DFT results

hcp tin (P63/mmc, #194), at 3 GPa by BLYP -> softest optical mode frequency at q = 0 (negative if unstable) 25.34 cm-1
trigonal Ag1 Co3 Ni2 (P-3m1, #164) by EAM (force field) -> elastic stiffness c44 36.14 GPa, ν_H 0.351, speed of sound (longitudinal, polycrystalline) 4.748 km s⁻¹, polycrystalline shear wave velocity 2.277 km s⁻¹, elastic Debye temperature θ_D 330.3 K